| formula | space group | case | method | remark | result |
|---|---|---|---|---|---|
| cubic AlK3F6 | - | +2% equibiaxial strain in (001), other strain components zero | GW (G₀W₀@r2SCAN) | - | computed band gap 10.4 eV |
| AuVTe2 | R-3m | at 15 GPa | r2SCAN meta-GGA | - | lattice constant a 3.336 Å; lattice constant c 25.37 Å; density 10.25 g/cm³; mean distance to the nearest neighbour 2.545 Å; mean distance from the Te site to its 4 nearest neighbours 2.556 Å |
| Cs2NaMnClF5 | I4mm | - | HSE06 hybrid DFT | - | largest spin moment on one atom 3.754 μB |
| hexagonal ZrSiC2 | P63mc, hexagonal | - | WC | - | hole mass (harmonic mean over directions) 0.747 m_e |
| TaWFe4 | P-3m1 | - | DFT (PBEsol) | doubtful | volume 12 Å³ per atom |
| monoclinic ZnCd2PbSe4 | Cm, monoclinic | -0.8% (010) biaxial strain | SCAN+rVV10 | - | computed band gap 0.5 eV |
| tetragonal Ga4Zn2ZrHf | I4/mmm, tetragonal | +1% (110) biaxial strain | vdW-DF-cx | - | density of states within about 0.2 eV of the Fermi level 0.267 states/eV per atom |
| monoclinic CdNaTlS2 | P2/c, monoclinic | - | DFT (PBEsol) | - | mean distance from the Na site to its 2 nearest neighbours 2.612 Å |